Simulation summary

evGW@r²SCAN predicts that ordered Bi2Te2Se0.5S0.5 (P2/m) (-2.25% axial strain in the [010] direction) has a computed minimum direct energy gap of 0.775 eV. HISS predicts that weberite-type La3NbO7 (Pnma) (+2.4% (100) biaxial strain, out-of-plane dimension fixed) has a computed minimum direct energy gap of 5.242 eV and a hole effective mass (harmonic mean over directions) of 2.718 m_e. GW (G₀W₀@HSE06) predicts that I2Br (C2) (+1% axial strain in the [100] direction) (remark: doubtful: the step to a band edge, which was taken from another method's bands, may not hold here) has a computed minimum direct energy gap of 3.199 eV. HSE06@PBE gives a 2D form of BiSbSeTe2 a computed minimum direct energy gap of 1.302 eV. WC predicts that Pb6Se5Te (P-3m1) has a computed minimum direct energy gap of 0.359 eV. HSE gives Sc2GeO4 (Fd-3m) (at 16 GPa) a computed minimum direct energy gap of 3.277 eV. optB88-vdW predicts that CaPbSeS (P4mm) has a computed minimum direct energy gap of 0.685 eV. HSEsol gives AgHg2GaS2Se2 (Cm) a computed minimum direct energy gap of 0.572 eV.